{"formula": "FeCoNi(010)", "sg": "Imm2, orthorhombic", "case": "8.8 Å thin film", "xc": "PBEsol", "average distance from each atom to its closest neighbor [Å]": 2.433, "extent of the slab's atomic coordinates along the surface normal [Å]": 6.992, "closest atom–atom distance [Å]": 2.417}
{"formula": "chalcopyrite AgGaS2(110)", "sg": "I-42d, tetragonal", "case": "4.0 Å thin film", "xc": "PBEsol", "average distance from each atom to its closest neighbor [Å]": 2.286, "extent of the slab's atomic coordinates along the surface normal [Å]": 3.086, "closest atom–atom distance [Å]": 2.238}
{"formula": "InBP2", "sg": "P3m1", "case": "(11-20) surface, 5.4 Å film", "xc": "PBEsol", "average distance from each atom to its closest neighbor [Å]": 2.083, "extent of the slab's atomic coordinates along the surface normal [Å]": 4.272, "closest atom–atom distance [Å]": 1.901}
{"formula": "double perovskite MgLa2TiO6(010)", "case": "5.6 Å thin film", "xc": "PBEsol", "average distance from each atom to its closest neighbor [Å]": 1.990, "extent of the slab's atomic coordinates along the surface normal [Å]": 4.756, "closest atom–atom distance [Å]": 1.822}
{"formula": "CaCl2", "case": "thin film exposing the (001) face, around 10 angstroms thick, outermost calcium swapped out for barium", "xc": "PBEsol", "average distance from each atom to its closest neighbor [Å]": 2.732, "thickness between the outermost atoms [Å]": 8.592, "shortest interatomic distance between a substituted site and the remainder of the film [Å]": 2.887}
{"formula": "HfVO4(100)", "sg": "P-421m, tetragonal", "case": "9.3 Å thin film", "xc": "PBEsol", "average distance from each atom to its closest neighbor [Å]": 1.879, "extent of the slab's atomic coordinates along the surface normal [Å]": 9.028, "closest atom–atom distance [Å]": 1.739}
{"formula": "YLuO3", "sg": "P63/mmc", "case": "(11-20) surface, 3.6 Å film", "xc": "PBEsol", "average distance from each atom to its closest neighbor [Å]": 2.094, "extent of the slab's atomic coordinates along the surface normal [Å]": 2.165, "closest atom–atom distance [Å]": 2.016}
{"formula": "Mg6SeTe5(10-10)", "sg": "P-3m1, trigonal", "case": "3.6 Å thin film", "xc": "PBEsol", "average distance from each atom to its closest neighbor [Å]": 2.655, "extent of the slab's atomic coordinates along the surface normal [Å]": 3.609, "closest atom–atom distance [Å]": 2.592}